Calculated properties

We ran r²SCAN+U on orthorhombic strontium vanadium oxide SrV2O4 in Pmmn, no. 59 and found that its energy above hull is 0.0 meV/atom and its density is 4.66 g/cm³. When tetragonal calcium aluminum telluride CaAl2Te4 in I422, no. 97 is calculated with DFT-HSE06, the calculated least direct gap is 2.17 eV, the calculated band gap with spin-orbit coupling is 1.86 eV and the calculated least direct gap with spin-orbit coupling is 2.16 eV. When rhombohedral Ti3Ta2Al2 intermetallic in R-3m, no. 166 is calculated with DFT-r2SCAN, the states at the Fermi level per eV per atom of its element (Ti 3d) is 1.16, the states at the Fermi level per eV per atom of its element (Ta 5d) is 0.80 and the states at the Fermi level per eV per atom of its element (Al 3p) is 0.20. When orthorhombic zinc cobalt oxide Zn3CoO4 in Pmn21, no. 31 is calculated with r²SCAN+U, the Neel temperature is 3.7 K, the mean field temperature is 5.1 K, the Curie Weiss temperature is -1.3 K, the magnon bandwidth is 1.2 meV and the fastest magnon speed is 0.50 km/s. When tetragonal PH4Cl in P4/nmm, no. 129 is calculated with r²SCAN+rVV10, the mean electron effective mass is 0.51 m_e. When β-Ta2H in C222 is calculated with DFT-r2SCAN, the plasma frequency is 5.95 eV, the rms Fermi velocity is 6.04 ×10⁵ m/s, the resistivity times mean free path is 9.11 ×10⁻¹⁶ Ω m², the lowest plasma frequency is 5.77 eV, the highest plasma frequency is 6.25 eV and the resistivity times mean free path along best axis is 7.93 ×10⁻¹⁶ Ω m². When ErPd3S4 in Pm-3n is calculated with DFT-r2SCAN, the shear modulus is 27.0 GPa, the Young's modulus is 75.4 GPa, the Poisson ratio is 0.39, the density is 6.94 g/cm³, the hydrostatic bulk modulus is 118 GPa and the universal anisotropy index is 0.79. We ran r²SCAN+rVV10 on PdAu2Te4 in Imma and found that its electrons per atom (filled shells, Te 5p) is 4.2 and its band centre from the Fermi level (filled shells, Te 5p) is -3.30 eV.